Calculated properties

| Crystal | Space group | Case | Functional | Remark | Result |
|---|---|---|---|---|---|
| cubic Cu3IrCd8 | Pm-3m | on the lattice of Cu3IrIn8 | HSE06 | - | density of states N(E) averaged over approximately E_F ± 0.4 eV 0.352 states/eV per atom |
| cubic TaCd12 | Im-3 | - | OFR2 | - | density of states N(E) averaged over approximately E_F ± 0.4 eV 0.414 states/eV per atom |
| MnNi14Sn | P4/mmm | - | r2SCAN | - | density of states N(E) averaged over approximately E_F ± 0.4 eV 1.001 states/eV per atom; electron spin polarization in an energy window around E_F -63.96 %; largest on-site spin moment 3.723 μ_B |
| TaNbZn4Tl2 | P4/mmm | +1% biaxial strain in the (110) plane | PBEsol | - | density of states N(E) averaged over approximately E_F ± 0.4 eV 0.316 states/eV per atom; E_strained − E_unstrained 2.111 meV/atom; mean in-plane stress σ_∥ (positive = tensile) 2.339 GPa |
| hexagonal Mn5Si3 | P63/mcm | -0.5% biaxial strain in the (0001) plane | revTPSS | doubtful: the average over energy may be far from the value at the Fermi level itself, and can even change the other way | density of states N(E) averaged over approximately E_F ± 0.4 eV 1.057 states/eV per atom |
| orthorhombic SnGe11 | C222 | -1.5% biaxial strain in the (010) plane | GFN1-xTB (tight binding) | - | density of states N(E) averaged over approximately E_F ± 0.4 eV 0.069 states/eV per atom; E_strained − E_unstrained 3.836 meV/atom; mean in-plane stress σ_∥ (positive = tensile) -1.650 GPa |
| CeAs5 | P21/m | - | HSE06 | - | density of states N(E) averaged over approximately E_F ± 0.4 eV 0.154 states/eV per atom; electron spin polarization in an energy window around E_F 6.24 %; largest on-site spin moment 0.975 μ_B |
| rhombohedral Hf2Ti2Cr3N7 | R3m | at 12 GPa | PBEsol | - | density of states N(E) averaged over approximately E_F ± 0.4 eV 0.332 states/eV per atom; electron spin polarization in an energy window around E_F -16.14 %; largest on-site spin moment 2.086 μ_B |